Computed values

Ga6Sb3Se2S (C2/m); r2SCAN; density of states within about 0.4 eV of the Fermi level 0.346 states/eV per atom; highest zone-centre vibration of the computed cell 167.3 cm⁻¹
Cd3In2GaBi3S3 (Cm); AM05; density of states within about 0.4 eV of the Fermi level 0.091 states/eV per atom
TaNb3Ru2 (Amm2); r2SCAN; density of states within about 0.4 eV of the Fermi level 0.825 states/eV per atom; highest zone-centre vibration of the computed cell 251.1 cm⁻¹; energy of mixing from Ta2Ru and Nb2Ru in the I4/mmm structure -1.468 meV/atom
FeIr5 (Cmmm), +2.4% uniaxial strain along [100]; LDA; density of states within about 0.4 eV of the Fermi level 1.159 states/eV per atom; largest spin moment on one atom 1.879 μB
HfTaSe4 (C2/m); vdW-DF-cx; density of states within about 0.4 eV of the Fermi level 0.363 states/eV per atom
Mg2Y6Ga3Si (I4mm), under biaxial strain of -2.4% in the (001) plane; v2-sregTM; density of states within about 0.4 eV of the Fermi level 0.644 states/eV per atom
Zr2AlN (C2/m); PBEsol; density of states within about 0.4 eV of the Fermi level 0.376 states/eV per atom; highest zone-centre vibration of the computed cell 530.7 cm⁻¹
Zr2Pt2S2Te5Se (Cm); rVV10; density of states within about 0.4 eV of the Fermi level 0.292 states/eV per atom; energy of mixing from ZrPtSSe3 and ZrPtSTe3 in the Pm structure 21.03 meV/atom
InGaB2As3Sb (Cm); LDA; density of states within about 0.4 eV of the Fermi level 0.092 states/eV per atom
CaNi4S2O6 (P-3m1); r2SCAN; density of states within about 0.4 eV of the Fermi level 0.310 states/eV per atom; spin polarisation near the Fermi level 94.73 %; highest zone-centre vibration of the computed cell 607.1 cm⁻¹; largest spin moment on one atom 0.686 μB
ScCoIr2B2 (Cccm), -2% biaxial strain in the (010) plane; r²SCAN+SOC; density of states within about 0.4 eV of the Fermi level 0.396 states/eV per atom; energy relative to the unstrained cell 14.18 meV/atom; mean in-plane stress, positive in tension -9.811 GPa
Pt4Se7S (P3m1); r²SCAN+D3(BJ); density of states within about 0.4 eV of the Fermi level 0.171 states/eV per atom; highest zone-centre vibration of the computed cell 307.7 cm⁻¹; energy of mixing from PtS2 and PtSe2 in the P-3m1 structure 3.259 meV/atom
Pd2InF8 (C2/m), under uniaxial strain of +1% in the [010] direction, other dimensions fixed; PBEsol; density of states within about 0.4 eV of the Fermi level 0.269 states/eV per atom; energy relative to the unstrained cell 0.516 meV/atom; uniaxial stress, positive in tension 1.354 GPa
Sn2Ge3Se6 (C2); WC; density of states within about 0.4 eV of the Fermi level 0.377 states/eV per atom
Ni3SeO5 (R3); TASK; density of states within about 0.4 eV of the Fermi level 0.593 states/eV per atom; spin polarisation near the Fermi level -79.77 %; largest spin moment on one atom 1.570 μB
Ba4GeP (P4/mmm); r2SCAN; density of states within about 0.4 eV of the Fermi level 0.523 states/eV per atom
rock-salt TiN (Fm-3m); PBEsol; density of states within about 0.4 eV of the Fermi level 0.406 states/eV per atom; shear modulus (Hill average) 205.8 GPa; Young's modulus (Hill average) 503.2 GPa; elastic constant C11 664.4 GPa; elastic constant C12 120.8 GPa; elastic constant C44 170.7 GPa; vs experiment: shear modulus 192 GPa (cubic), Young's modulus 440 GPa, C11 625 GPa (cubic), C12 165 GPa (cubic), C44 163 GPa (cubic)
PdSi2 (Fm-3m); r2SCAN; density of states within about 0.4 eV of the Fermi level 0.270 states/eV per atom
ZrTiPbO2 (Cmcm); TM; density of states within about 0.4 eV of the Fermi level 0.529 states/eV per atom; spin polarisation near the Fermi level 39.74 %; largest spin moment on one atom 0.718 μB
PdAgC4N4 (Cmcm); r²SCAN+D3(BJ); density of states within about 0.4 eV of the Fermi level 0.267 states/eV per atom
Ti3MoWAl (I4/mmm); OFR2; density of states within about 0.4 eV of the Fermi level 1.002 states/eV per atom
CaCu2O3 (Pmmn); optB88-vdW; density of states within about 0.4 eV of the Fermi level 0.304 states/eV per atom
HfMoN2 (P312); HSE06; density of states within about 0.4 eV of the Fermi level 0.237 states/eV per atom
TaNb3Pd4 (I4/mmm); r²SCAN+D3(BJ)-ATM+SOC; density of states within about 0.4 eV of the Fermi level 0.711 states/eV per atom; energy of mixing from NbPd and TaPd in the P4/mmm structure -1.528 meV/atom
NbWTiO9 (P3m1); r2SCAN (remark: doubtful); density of states within about 0.4 eV of the Fermi level 0.406 states/eV per atom; largest spin moment on one atom 0.628 μB
Cu4Ge2SeSTe4 (Cm); r2SCAN; density of states within about 0.4 eV of the Fermi level 0.285 states/eV per atom; highest zone-centre vibration of the computed cell 272.5 cm⁻¹; energy of mixing from Cu2GeSeTe2 and Cu2GeSTe2 in the Imm2 structure 1.318 meV/atom
Pd2InGa (Cmmm); LDA; density of states within about 0.4 eV of the Fermi level 0.377 states/eV per atom
TaTiHf2Nb2Si4 (P2/m); HSE03; density of states within about 0.4 eV of the Fermi level 0.295 states/eV per atom; energy of mixing from TaTiNb4Si4 and TaTiHf4Si4 in the P4/m structure -5.330 meV/atom
Hf2ZrGa3Al6 (Fmmm), under biaxial strain of +0.8% in the (001) plane; optB88-vdW; density of states within about 0.4 eV of the Fermi level 0.321 states/eV per atom
NbFeIr6 (P-6m2); r2SCAN (remark: not the ground state); density of states within about 0.4 eV of the Fermi level 0.642 states/eV per atom; spin polarisation near the Fermi level 26.87 %; highest zone-centre vibration of the computed cell 216.5 cm⁻¹; largest spin moment on one atom 3.280 μB; energy of mixing from NbIr3 and FeIr3 in the P63/mmc structure 24.18 meV/atom
RhPt2Cd (C2/m); r2SCAN; density of states within about 0.4 eV of the Fermi level 0.796 states/eV per atom; highest zone-centre vibration of the computed cell 213.8 cm⁻¹
Ca2Pt5AuAl4 (Cmmm); HSE06 (remark: doubtful); density of states within about 0.4 eV of the Fermi level 0.243 states/eV per atom